First-principles data

hexagonal NbAu2 in P6/mmm, No. 191, Ag_Nb, 1 in 9; DFT (PBEsol) (remark: doubtful); substitution energy E_sub: 1.42 eV
monoclinic V3Rh7 in C2/m, No. 12; DFT (PBEsol); Debye temperature Θ_D from the average sound velocity: 509.1 K
rhombohedral CsCaI3 in R-3c, No. 167, (10-10) slab, 10.0 Å film; HISS; EA: 1.94 eV
tetragonal CrRh8 in I4/mmm, No. 139, neutral Va_Rh (next to 2 Cr and 10 Rh), 27-atom cell, Rh-rich; HSE06 hybrid DFT (remark: doubtful: it includes the strain energy of another functional's geometry); ΔE_f: 2.69 eV
Ni2GeO4 in Fd-3m, Cl substituting for O, 1 in 32; r2SCAN meta-GGA; cell length a: 8.280 Å; mean dopant–nearest-neighbour distance: 2.283 Å; per-atom volume change ΔV/V_0: 2.119 %
monoclinic WTa2Nb4 in C2/m, No. 12; PET-MAD-S 1.6 (machine-learned potential); polycrystalline transverse sound velocity: 1.581 km s⁻¹; Debye temperature Θ_D from the average sound velocity: 203.7 K
Bi2AsTe in R-3m; PET-OMat-S (machine-learned potential); enthalpy of formation: -0.04 eV per atom
Sc5ZrAu4 in P4/mmm; DFT-LDA; electronic density of states near the Fermi level (within about 0.2 eV): 0.962 states/eV per atom
rhombohedral CdBr2 in R-3m, No. 166, two-dimensional crystal, 3 layers; DFT-LDA; cleavage energy: 0.21 J/m2
cubic RhNi3 in Pm-3m, No. 221, (111) slab, 4.1 Å film; HSE06 hybrid DFT (remark: doubtful: it includes the strain energy of another functional's geometry); γ_surf: 1.49 J/m2
triclinic ordered Cs0.5Rb0.25K0.25CdSb0.5As0.5 in P1, No. 1; HSE06 hybrid DFT; cell volume per atom: 33.5 Å3/atom
monoclinic SnSi5Ge6 in P2, No. 3, neutral Sn_Ge (next to 4 Si), 24-atom cell; PBE0; computed widest DOS gap near the Fermi level E_F: 1.490 eV; computed electronic gap between occupied and empty levels: 1.490 eV
Pt2Ag, slab cut parallel to the (11-20) plane, about 12 Å thick ({110} on the underlying cubic axes), with Au for the outermost Ag; HSE06 hybrid DFT; electronic density of states near the Fermi level (within about 0.2 eV): 0.715 states/eV per atom
tetragonal YZnGa2 in P4/mmm, No. 123, neutral Va_Y, 32-atom cell, from the pure elements; DFT (PBEsol); ΔE_f: 3.26 eV
monoclinic ordered Mo0.25W0.75O3 in Cm, No. 8; rev-vdW-DF2; enthalpy of formation: -2.18 eV per atom
monoclinic Hg2As3Br in C2/c, No. 15, Al_Hg, 1 in 12; DFT (PBEsol); substitution energy E_sub: -0.47 eV
rhombohedral LiNbO2 in R3m, No. 160, (11-20) slab, 10.1 Å film; r²SCAN+D3(BJ); VBM depth below vacuum: 3.11 eV
tetragonal Fe3RhCo2 in P4/mmm, No. 123, (110) slab, 6.0 Å film; HSE06 hybrid DFT; work function φ: 4.60 eV
monoclinic BiGaSe3 in P21/m, No. 11, (010) slab, 15.6 Å film; r2SCAN meta-GGA (remark: doubtful: the cells may differ in a second way, such as a distortion that only some of them made, so their differences needn't come from the stated change); EA: 4.21 eV
trigonal ordered Cs0.5Rb0.5CdP in P-3m1, No. 164, (11-20) slab, 11.0 Å film; HSE06 hybrid DFT; EA: 2.46 eV
tetragonal ordered Hf0.875Ti0.125C in P4/mmm, No. 123; r2SCAN meta-GGA; electronic density of states near the Fermi level (within about 0.4 eV): 0.128 states/eV per atom
monoclinic ordered Mg0.5Cd0.5S0.25Te0.75 in Cm, No. 8, (010) slab, 6.7 Å film; HSE06 hybrid DFT; computed band gap: 2.75 eV
Hf2TaNb3N6 in P3m1, neutral Nb vacancy (site 1 of 3), 48-atom cell; r²SCAN+SOC; electronic density of states near the Fermi level (within about 0.4 eV): 0.273 states/eV per atom
MgAgAs-type ErNiSb, Si_Sb, 1 in 8; PET-OMat-S (machine-learned potential); substitution energy E_sub: 0.86 eV
monoclinic HfVO4 in P21/c, No. 14; r2SCAN meta-GGA; cell volume per atom: 10.6 Å3/atom
orthorhombic Ag10Au2AlSn3 in Pmm2, No. 25, far pair; r2SCAN meta-GGA; pair interaction energy (negative = attractive): 0.146 eV
monoclinic CaMg2Cu2 in C2/m, No. 12, neutral Mg_Cu, 45-atom cell; DFT-LDA; electronic density of states near the Fermi level (within about 0.4 eV): 0.437 states/eV per atom
Cu2ZnGeTe4 in I-4, Rh substituting for Cu (site 2 of 2), 1 in 8; DFT-LDA (remark: doubtful: it includes the strain energy of another functional's geometry); substitution energy E_sub: 0.61 eV
monoclinic ordered In0.125Ga0.5Al0.375As in Pm, No. 6; r2SCAN meta-GGA; cell length a: 7.010 Å; b: 4.047 Å; c-axis lattice parameter: 13.44 Å
Ta9V3Nb2 in P1; HSE06 hybrid DFT; computed band gap: 0.00 eV
La2P2SeS in Pnma; HSE06 hybrid DFT; computed band gap: 0.91 eV
trigonal LaPdIn in P31m, No. 157, neutral Pd_La, 27-atom cell; r2SCAN meta-GGA; average outward displacement of the defect's nearest neighbors: -0.093 Å; maximum atomic displacement in the host lattice: 0.526 Å